First-principles data

Crystal & System & Functional & Remark & Bader charge on the attacked Sr atom [e] & Bader charge q(O) of the leaving atom [e] & Bader charge of the molecule-derived attacking H [e] & QTAIM charge of the transferred H atom [e] \\
\hline
amorphous phase of SrTiO$_{3}$ & reaction Sr-O + H2 → Sr-H + H-O of one molecule with one Sr-O bond, one representative 2.36 Å Sr–O bond, attacked Sr bonded to 8 O, leaving O bonded to 1 Ti and 3 Sr at 102°, 110° and 118° to the bond, product state & r²SCAN+rVV10 & a learned potential made the glass; other bonds change too; reducing the cations instead may be far more favourable; the attacked bond doesn't fully break & 1.60 & -1.33 & -0.71 & 0.61 \\